With DFT-r2SCAN, we obtain for ZnPt₆V (P4/mmm) an average Bader charge of V of 1.45 e, an average Bader charge of Pt of -0.37 e and an average Bader charge of Zn of 0.77 e.
With r²SCAN+rVV10, we obtain for SnCs₂As (Pbcm) an average Bader charge of Cs of 0.68 e, an average Bader charge of Sn of -0.13 e and an average Bader charge of As of -1.23 e.
Calculations on C13H10F3NO2 (P-1) with r²SCAN+rVV10 yield an average Bader charge of C of 0.37 e, an average Bader charge of H of 0.09 e, an average Bader charge of O of -1.20 e, an average Bader charge of N of -1.29 e and an average Bader charge of F of -0.68 e.
Calculations on olivine CdLiPO₄ with DFT-r2SCAN yield an average Bader charge of Li of 0.91 e, an average Bader charge of Cd of 1.43 e, an average Bader charge of P of 3.85 e and an average Bader charge of O of -1.55 e.
Calculations on GaZr₂ (P6̄2m) with DFT-r2SCAN yield an average Bader charge of Zr of 0.92 e and an average Bader charge of Ga of -1.84 e.
With DFT-r2SCAN, we obtain for monoclinic MoRb₂O₄ an average Bader charge of Rb of 0.88 e, an average Bader charge of Mo of 2.65 e and an average Bader charge of O of -1.10 e.
With r²SCAN+rVV10, we obtain for C6H4N3NaO3S (P21/c) an average Bader charge of Na of 0.90 e, an average Bader charge of C of 0.02 e, an average Bader charge of O of -1.44 e, an average Bader charge of N of -0.16 e, an average Bader charge of H of 0.10 e and an average Bader charge of S of 3.39 e.
Calculations on ZnPtHf (P6̄2m) with DFT-r2SCAN yield an average Bader charge of Hf of 1.81 e, an average Bader charge of Pt of -1.88 e and an average Bader charge of Zn of 0.07 e.
With DFT-r2SCAN, we obtain for Ni₆Mg₃Si₂ (Im3̄m) an average Bader charge of Mg of 1.54 e, an average Bader charge of Ni of -0.75 e and an average Bader charge of Si of -0.06 e.
With r²SCAN+rVV10, we obtain for ZrCl (R-3m) an average Bader charge of Zr of 0.73 e and an average Bader charge of Cl of -0.73 e.
With r²SCAN+rVV10, we obtain for In₂SiF₈ (C2/m) an average Bader charge of In of 1.58 e, an average Bader charge of Si of 3.41 e and an average Bader charge of F of -0.82 e.
With DFT-r2SCAN, we obtain for In₃FeSc₄ (P4/mmm) an average Bader charge of Sc of 1.32 e, an average Bader charge of Fe of -1.55 e and an average Bader charge of In of -1.25 e.
Calculations on PdZr₂ (I4/mcm) with DFT-r2SCAN yield an average Bader charge of Zr of 0.82 e and an average Bader charge of Pd of -1.63 e.
With DFT-r2SCAN, we obtain for SnNiAs (Pmn2₁) an average Bader charge of Ni of -0.22 e, an average Bader charge of Sn of 0.52 e and an average Bader charge of As of -0.30 e.
With DFT-r2SCAN, we obtain for Sr2CuZrS5 (Cmc21) an average Bader charge of Sr of 1.54 e, an average Bader charge of Cu of 0.58 e, an average Bader charge of Zr of 2.20 e and an average Bader charge of S of -1.17 e.
With DFT-r2SCAN, we obtain for natisite-type TiLi₂GeO₅ an average Bader charge of Li of 0.91 e, an average Bader charge of Ti of 2.29 e, an average Bader charge of Ge of 2.48 e and an average Bader charge of O of -1.32 e.
With DFT-r2SCAN, we obtain for Ag₂Pd₅Hf (I4/mmm) an average Bader charge of Hf of 1.87 e, an average Bader charge of Pd of -0.40 e and an average Bader charge of Ag of 0.08 e.
Calculations on PuScSrO₆ (P3̄1c) with r²SCAN+U yield an average Bader charge of Sr of 1.71 e, an average Bader charge of Sc of 2.09 e, an average Bader charge of Pu of 2.74 e and an average Bader charge of O of -1.09 e.
With r²SCAN+rVV10, we obtain for Bi₄SnSr₃ (Pmn2₁) an average Bader charge of Sr of 1.34 e, an average Bader charge of Sn of -0.40 e and an average Bader charge of Bi of -0.90 e.
Calculations on IrLa₄Te₂S (P2/m) with r²SCAN+rVV10 yield an average Bader charge of La of 1.55 e, an average Bader charge of Ir of -2.10 e, an average Bader charge of Te of -1.30 e and an average Bader charge of S of -1.49 e.
Calculations on PtRuNiU (Pmmm) with DFT-r2SCAN yield an average Bader charge of U of 1.40 e, an average Bader charge of Ni of -0.09 e, an average Bader charge of Ru of -0.37 e and an average Bader charge of Pt of -0.94 e.
With DFT-r2SCAN, we obtain for Sc2Co2Zn (C2/c) an average Bader charge of Sc of 1.48 e, an average Bader charge of Co of -1.19 e and an average Bader charge of Zn of -0.57 e.
Calculations on Zn₄Ni₄Sc₃ (Immm) with DFT-r2SCAN yield an average Bader charge of Sc of 1.58 e, an average Bader charge of Ni of -0.97 e and an average Bader charge of Zn of -0.21 e.
With DFT-r2SCAN, we obtain for Cu₄Pd₈La (I4/mmm) an average Bader charge of La of 1.67 e, an average Bader charge of Pd of -0.28 e and an average Bader charge of Cu of 0.14 e.